DFT (r2SCAN) gives HfTaCN (10-12) (#164) a surface energy γ of 2.48 J m-2.
strained cells' levels (r²SCAN, without spin-orbit coupling) predicts that Ba3CeSe7 (#44) has a conduction-band deformation potential of 0.7 eV.
Boltzmann equation in r²SCAN predicts that Mg3Zn3Mn2Mo7ON14 (#156) (remark: without scattering by electrons or spins) has an average κ_L (r2SCAN, 300 K) of 15.3 W/mK.
r²SCAN0 predicts that pyrochlore yttrium zirconate has a ΔE_f of -3.86 eV per atom. Experiment gives Y2Zr2O7 (Fm-3m) a formation enthalpy of -985.18 kcal/mol (298 K).
linear response in PBEsol gives rock-salt holmium monosulfide a total EPC strength of 0.61.
r²SCAN+D4 gives BiSc2Te3 (#164) a bulk modulus K of 25 GPa.
DFT (LDA) predicts that Pd3Se4 (001) (#12) has a surface energy γ of 0.60 J m-2.
DFT (r2SCAN) gives RuPtAl2 (#123) a bulk modulus K of 221 GPa.